DFT results

When KPb2PCl2 [P-6m2] is calculated with PBE, the formation energy is -0.9 eV per atom.
When nickel monosilicide [Pmmn] is calculated with PBE (remark: doubtful: it includes the strain energy of another functional's geometry), the formation energy is -0.4 eV per atom. When NiSi (Pnma) is measured, the formation enthalpy is -89.6 kJ/mol, or -0.464 eV/atom (298 K).